| formula | space group | system | method | result | expt. |
|---|---|---|---|---|---|
| Li₆CdI₈ | No. 225 | - | r²SCAN+rVV10 | density of states effective mass for electrons 0.36 m_0; conduction-band effective DOS at 300 K 5.5e+18 per cm³; energy separation to the next conduction band 2.14 eV; hole effective mass 1.9 m_0; m_dh* 11 m_0; hole effective density of states (Nv) at 300 K 8.9e+20 per cm³ | - |
| Sr₃Ni₂Ge₃ | No. 63 | - | r²SCAN | electronic DOS at the Fermi energy 0.72 per eV per atom | - |
| La4Zr3O12 | P-1 | - | r²SCAN shifted to the HSE06 gap | refractive index extrapolated to infinite wavelength 2.01; high-frequency dielectric constant 4.06; refractive index at 589 nm 2.05; zero-frequency electronic birefringence Δn(0) 0.044; birefringence Δn at 589 nm 0.048; V-number 39 | - |
| 3R-Pr₅Ni₁₉ | - | - | r²SCAN | Pr-5d N(E_F) per eV per Pr atom 0.37; Ni-3d N(E_F) per eV per Ni atom 0.65 | - |
| Pb₄ScSb₃O₁₃ | No. 160 | - | HSE06 | calculated energy gap 2.4 eV | - |
| AgCuF₅ | No. 63 | - | r²SCAN+rVV10 | Ag local moment -0.44 μ_B; Cu local moment 1.13 μ_B | - |
| Zn₂SbBr | No. 122 | - | r²SCAN+rVV10 | 3d-projected electron count per Zn site in the occupied bands 10; mean energy of the filled zinc 3d states measured from the valence band edge -6.67 eV; 5s-projected electron count per Sb site in the occupied bands 1.8; mean energy of the filled antimony 5s states measured from the valence band edge -8.61 eV; 5p-projected electron count per Sb site in the occupied bands 4.5; mean energy of the filled antimony 5p states measured from the valence band edge -1.49 eV | - |
| Sc2BrCl2 | C2/m | - | r²SCAN+rVV10 | average atomic basin volume of scandium from Bader analysis 15.6 Å^3; average atomic basin volume of bromine from Bader analysis 33.7 Å^3; average atomic basin volume of chlorine from Bader analysis 30.3 Å^3 | - |
| Sr₃Co₂NbO₉ | No. 5 | - | r²SCAN+U | 3d-projected electron count per Co site in the occupied bands 6.8; mean energy of the filled cobalt 3d states measured from the valence band edge -4.89 eV; 4d-projected electron count per Nb site in the occupied bands 2.6; mean energy of the filled niobium 4d states measured from the valence band edge -4.17 eV; 2p-projected electron count per O site in the occupied bands 5.1; mean energy of the filled oxygen 2p states measured from the valence band edge -2.58 eV | - |
| PbBi₂O₆ | No. 136 | - | r²SCAN | 6s-projected electron count per Pb site in the occupied bands 1.0; E_F-referenced center of mass of the occupied Pb 6s partial DOS -8.09 eV; 6p-projected electron count per Pb site in the occupied bands 0.9; E_F-referenced center of mass of the occupied Pb 6p partial DOS -4.61 eV; 6s-projected electron count per Bi site in the occupied bands 1.4; E_F-referenced center of mass of the occupied Bi 6s partial DOS -9.25 eV | - |
| SmGd₃Al₄O₁₂ | No. 6 | recoil-free γ-ray resonance absorption by gadolinium-155 | r²SCAN | ⟨δ⟩ relative to the SmPd₃ source 0.56 mm/s | - |
| MgBeGeO₄ | No. 82 | - | r²SCAN | volume 11 Å^3/atom | - |
| SrOs₄Sb₁₂ | No. 204 | - | r²SCAN | spectral reflectance R(λ) at 450 nm 50 %; spectral reflectance R(λ) at 550 nm 49 %; spectral reflectance R(λ) at 633 nm 47 %; spectral reflectance R(λ) at 650 nm 45 % | - |
| lead selenite | No. 14 | - | HSE06 | calculated energy gap 4.5 eV | PbSeO3 (P21/m): band gap = 3.17 eV |
| LiEu(SO4)2 | P-4n2 | - | r²SCAN | hole effective mass m_h* in the (001) plane 37 m_0; c-axis hole effective mass 15 m_0 | - |
| Eu₃RuO₇ | No. 63 | - | r²SCAN | average atomic basin volume of europium from Bader analysis 14.9 Å^3; average atomic basin volume of ruthenium from Bader analysis 9.8 Å^3; average atomic basin volume of oxygen from Bader analysis 13.0 Å^3 | - |
| In₃AlSb₄ | No. 121 | - | r²SCAN+rVV10 | EFG tensor eigenvalue V_zz for Al -0.007 ×10²¹ V/m²; aluminum electric field gradient (EFG) asymmetry parameter 0.00; magnitude of the Al quadrupole coupling constant 0.026 MHz; highest nuclear quadrupole resonance frequency of aluminum 0.008 MHz; EFG tensor eigenvalue V_zz for Sb -4.20 ×10²¹ V/m²; antimony electric field gradient (EFG) asymmetry parameter 0.36 | - |
| LiRaLaTeO6 | F-43m | - | r²SCAN shifted to the HSE06 gap | direct absorption edge (α = 10 μm⁻¹) 5.33 eV; direct absorption coefficient at 589 nm 0.00 per μm; ideal PCE at 0.5 μm absorber thickness (direct transitions only) 0.0 % | - |
| Cs2CaPu3O12 | P-1 | - | r²SCAN | volume 19 Å^3/atom | - |
| La4InSn3 | Pmm2 | - | r²SCAN | shear modulus 29.7 GPa; tensile modulus 75.8 GPa; ν 0.28; crystal density 6.56 g/cm^3; B 56.6 GPa; universal anisotropy index A^U 1.2 | - |
| AlCrS₃ | No. 36 | - | r²SCAN+rVV10 | Weiss temperature θ_W 120 K | - |
| SnGeS₄ | No. 12 | - | r²SCAN+rVV10 | EFG tensor eigenvalue V_zz for Sn 0.97 ×10²¹ V/m²; tin electric field gradient (EFG) asymmetry parameter 0.84; EFG tensor eigenvalue V_zz for Ge -1.19 ×10²¹ V/m²; germanium electric field gradient (EFG) asymmetry parameter 0.27; magnitude of the Ge quadrupole coupling constant 5.62 MHz; highest nuclear quadrupole resonance frequency of germanium 0.932 MHz | - |
| Y₂ScHf₃N₆ | No. 12 | - | r²SCAN | average atomic basin volume of yttrium from Bader analysis 12.5 Å^3; average atomic basin volume of scandium from Bader analysis 9.6 Å^3; average atomic basin volume of hafnium from Bader analysis 11.1 Å^3; average atomic basin volume of nitrogen from Bader analysis 13.6 Å^3 | - |
| C₁₂H₉BrN₂O | No. 2 | - | r²SCAN+rVV10 shifted to the HSE06 gap | n(589 nm) at 34° from the b axis 1.54; refractive index at 589 nm in a direction 22° from the a axis 1.96; refractive index (589 nm, 41° from c) 2.24 | - |